DFT results

formula & space group & functional & result \\
\hline
TlAgHgS2 & #12 & r²SCAN+rVV10 & minimum Hg–S interatomic distance 2.45 Å; minimum Ag–S interatomic distance 2.47 Å; minimum Tl–S interatomic distance 3.02 Å \\
SrCa7Mn8O21 & #1 & r²SCAN+U & minimum Mn–O interatomic distance 1.83 Å; minimum Ca–O interatomic distance 2.23 Å; minimum Sr–O interatomic distance 2.47 Å \\
RbSn3Cl7 & #12 & r²SCAN+rVV10 & minimum Sn–Cl interatomic distance 2.80 Å; minimum Rb–Cl interatomic distance 3.21 Å \\
RaSiO3 & #19 & DFT-r2SCAN & minimum Si–O interatomic distance 1.60 Å; minimum Ra–O interatomic distance 2.71 Å \\
K6O3Cl & #11 & r²SCAN+rVV10 & minimum K–O interatomic distance 2.53 Å; minimum K–Cl interatomic distance 3.16 Å \\
UTiBr6 & #12 & r²SCAN+U+rVV10 & minimum Ti–Br interatomic distance 2.66 Å; minimum U–Br interatomic distance 2.80 Å \\
C14H15ClN2O2S & #2 & r²SCAN+rVV10 & minimum C–Cl interatomic distance 1.74 Å \\
CrFeCo2 & P4/mmm & DFT-r2SCAN & minimum Co–Co interatomic distance 2.52 Å; minimum Cr–Fe interatomic distance 2.52 Å \\